Calculated properties

Q: What does PET-OMAD-S (machine-learned potential) give for AgGe2P3 (Imm2)?
A: The volume is 20.6 Å³ per atom.

Q: What does GGA-PBEsol give for Y6FeAs2 (P-62m)?
A: The volume is 23.5 Å³ per atom.

Task: estimate the r²SCAN result for Ni7Ge (Fm-3m).
Answer: net moment 0.48 μB per atom

Q: What does PET-OMat-S (machine-learned potential) give for Cr2Ni3Ir3 (Fmmm)?
A: The bulk modulus is 243 GPa.

Q: What does GGA-PBEsol give for Cr13CoIr2 (P4/mmm) (on the lattice of Fe13CoIr2) (remark: doubtful)?
A: The transverse speed of sound in a polycrystal is 3.594 km/s and the elastic Debye temperature is 527.2 K.

Task: estimate the GGA-PBEsol result for Ag5Al6 (Immm) (at 4.5 GPa).
Answer: lattice constant a 4.212 Å, lattice constant b 6.720 Å, lattice constant c 12.49 Å, density 6.589 g/cm³, mean distance to the nearest neighbour 2.647 Å and shortest distance from Al to its first shell of neighbours 2.619 Å

Q: What does r2SCAN+D3(BJ) give for In2GaSe2S (P3m1) (+1.2% shear strain between [1-100] and [0001])?
A: The hole mass (harmonic mean over directions) is 0.295 m_e, the energy relative to the unstrained cell is 0.112 meV/atom and the shear stress is 0.122 GPa.

Task: estimate the BEEF-vdW result for Sr4PdCu3 (Pmm2).
Answer: volume 29.2 Å³ per atom

Task: estimate the r²SCAN result for Ta3VC2P2 (P-3m1).
Answer: energy of formation -0.84 eV per atom

Task: estimate the r²SCAN result for VAu4 (C2/m) (+2.4% shear strain between [010] and [100]).
Answer: net moment 0.00 μB per atom
In the lab, unstrained VAu4 (I4/m) shows a saturation moment per atom of 0.2 μB (0 K, approximate value, ordered alloy).

Q: What does EAM (force field) give for MgCo2Pd9 (I4/mmm)?
A: The volume is 14.6 Å³ per atom.

Q: What does PET-OMat-S (machine-learned potential) give for Ba4Zn6TlSiSn8 (I-42m)?
A: The energy of formation is -0.36 eV per atom.

Task: estimate the GGA-PBEsol result for CdBe7S5Se3 (P3m1).
Answer: mean electron mass 0.50 electron masses

Task: estimate the r²SCAN result for Pd3NiSn2Sb6 (R-3) (+1% biaxial strain in the (10-10) plane).
Answer: lattice constant c 11.27 Å, density 8.171 g/cm³, mean distance to the nearest neighbour 2.634 Å, shortest distance from Sn to its first shell of neighbours 2.671 Å, longest distance from Sn to its first shell of neighbours 2.887 Å and strain normal to the (10-10) plane -1.270 %

Task: estimate the DFT-LDA result for PbSn2ZnTe4 (Pmm2).
Answer: energy of formation -0.22 eV per atom

Task: estimate the r²SCAN result for NaBa4Ta3O12 (Im-3m) (remark: doubtful).
Answer: hole mass (harmonic mean over directions) 3.417 m_e